## germanium (100) (clean p(2×2) asymmetric-dimer starting surface, HCl uptake 6.3 nm⁻²), recoil ejection of Cl from the surface, T = 0 K, cell area A = 1.28 nm², E<sub>recoil</sub> = 4.796 eV, outward and ⊥ surface, outermost Cl bound to 1 surface Ge, single trajectory
r2SCAN molecular dynamics results
Cl kinetic energy perpendicular to the surface at 10.31 fs: 3.96 eV
Cl kinetic energy perpendicular to the surface at 22.77 fs: 2.71 eV
Cl kinetic energy perpendicular to the surface at 38.17 fs: 1.70 eV
Cl kinetic energy perpendicular to the surface at 55.77 fs: 1.09 eV
Cl kinetic energy perpendicular to the surface at 77.77 fs: 0.71 eV
Cl kinetic energy perpendicular to the surface at 106.37 fs: 0.49 eV